ZrO2:Sn (Pca2₁, Sn on 6.25% of cation sites), relaxed lattice parameters and positions (zero stress), one Zr30Sn2O64 SQS, no configurational averaging by r²SCAN => mean static permittivity (at fixed strain) 26.0, static permittivity along the long axis a (at fixed strain) 21.1, static permittivity along b (at fixed strain) 27.7, static permittivity along the polar axis c (at fixed strain) 29.0
unsupported (111) nanosheet of 5 cation layers taken from the cubic P-43m polymorph of ZrO2, with 1 adsorbed HF per face in a 45 Å² surface unit cell by r2SCAN+rVV10 (remark: not checked against measurements) => energy of the crystal that it was cut from relative to the bulk monoclinic (P21/c) phase 88.4 meV per cation
α-quartz silicon dioxide [P3_221], substitutional N on the O site, spin magnetic moments of 1 and 0 μB in charge states 0 and -1, respectively by r²SCAN (remark: this method missed its lab check) => transition level above valence band (0/-1) 2.90 eV, transition level below conduction band (0/-1) 3.71 eV
cubic tantalum metal (Ta) [Im-3m], vacancy-trapped fluorine, vacancies in thermal equilibrium, HF and H2 partial pressures of 1 bar each, neglecting compound formation by PBEsol on rescaled r2SCAN geometries (remark: not checked against measurements) => log10 of the solubility in F atoms per host atom (100 °C) -37.8, log10 of the solubility in F atoms per host atom (400 °C) -22.5, log10 of the solubility in F atoms per host atom (800 °C) -15.3